Simulation summary

Task: estimate the HSE06 result for the (001) face of tetragonal Sn<sub>4</sub>Co in I4<sub>1</sub>/acd (film 17.3 angstroms in thickness).
Answer: electron work function 4.52 eV

Task: estimate the HSE06 result for a (10-10) film of Al<sub>2</sub>MgB<sub>6</sub> (t<sub>film</sub> ≈ 14 Å, surface ∥ parent {11-20}_hex, Ga replacing the outermost Al).
Answer: electron work function 4.88 eV

Task: estimate the PBEsol result for the (10-10) face of hexagonal Sn<sub>2</sub>In<sub>3</sub>NiY<sub>3</sub> in P-62m (film 6.5 angstroms in thickness) (remark: doubtful).
Answer: electron work function 3.67 eV

Task: estimate the r2SCAN result for a (110) film of SrLaAgIn (about 8 Å thick, with Zn for the outermost In).
Answer: electron work function 2.80 eV

Task: estimate the MS1 result for the (11-20) face of rhombohedral GaTi<sub>2</sub>C in R-3m (film 7.6 angstroms in thickness).
Answer: electron work function 3.19 eV

Task: estimate the HSEsol result for the (100) face of monoclinic La<sub>4</sub>GeSb in P2<sub>1</sub>/m (film 12.2 angstroms in thickness).
Answer: electron work function 2.38 eV

Task: estimate the HISS result for the (110) surface of MgPtAgGa in F-43m (11.1 Å film).
Answer: electron work function 4.49 eV

Task: estimate the PBEsol result for a (110) film of Cu<sub>3</sub>RuY<sub>4</sub> (film thickness ~7 Å).
Answer: electron work function 3.44 eV

Task: estimate the vdW-DF-cx result for the (110) face of MnP-type VS (film 8.3 angstroms in thickness).
Answer: electron work function 4.24 eV

Q: What does LDA+SOC give for the (100) face of orthorhombic CoMn<sub>5</sub> in Cmmm (film 3.5 angstroms in thickness)?
A: The electron work function is 4.20 eV.

Q: What does HSE06 give for the (111) face of cubic SnRh<sub>3</sub> in Pm-3m (film 11.3 angstroms in thickness)?
A: The electron work function is 4.72 eV.

Task: estimate the r²SCAN+D3(BJ) result for the (10-10) face of hexagonal AlCu<sub>3</sub>Ti<sub>2</sub> in P6<sub>3</sub>/mmc (film 4.3 angstroms in thickness).
Answer: electron work function 3.98 eV

Task: estimate the r2SCAN result for the (10-11) face of trigonal Hf<sub>3</sub>Sc<sub>2</sub>N<sub>4</sub> in P-3m1 (film 8.1 angstroms in thickness).
Answer: electron work function 3.36 eV

Q: What does HSE06 give for the (100) face of tetragonal NiPd<sub>2</sub>RuGe<sub>2</sub> in P4<sub>2</sub>/nmc (film 5.5 angstroms in thickness)?
A: The electron work function is 4.63 eV.

Task: estimate the r²SCAN+D3(BJ) result for a sheet of Ag2RhCl6 in R-3 (1 layer).
Answer: electron work function 6.99 eV

Q: What does PBEsol give for a (001) film of ErTiGe (about 8 Å thick)?
A: The electron work function is 2.89 eV.

Q: What does r²SCAN+SOC give for the (010) face of orthorhombic NiY<sub>2</sub>Ge<sub>6</sub> in Amm2 (film 5.9 angstroms in thickness)?
A: The electron work function is 4.27 eV.

Q: What does r²SCAN+rVV10 give for the (101) surface of Sc5IrNi4 in P4/mmm (9.2 Å film)?
A: The electron work function is 3.73 eV.

Q: What does r2SCAN give for the (100) surface of NbWB in Cmcm (6.5 Å film)?
A: The electron work function is 4.20 eV.

Q: What does PBEsol give for the (10-10) face of rhombohedral CeSrN<sub>2</sub> in R-3m (film 10.4 angstroms in thickness)?
A: The electron work function is 2.87 eV.

Task: estimate the optPBE-vdW result for the (11-20) surface of LaAuCu2 in R3m (8.6 Å film).
Answer: electron work function 3.85 eV

Task: estimate the BEEF-vdW result for the (101) surface of NiAuSn4 in P4/mmm (11.2 Å film).
Answer: electron work function 4.32 eV

Task: estimate the r2SCAN result for a (110) film of Pd<sub>2</sub>RuHf<sub>3</sub> (≈9 Å thick, Pd → Cu substitution at the outermost Pd sites).
Answer: electron work function 3.99 eV

Q: What does r²SCAN+SOC give for the (110) face of tetragonal PdTa in P4/nmm (film 7.0 angstroms in thickness)?
A: The electron work function is 4.54 eV.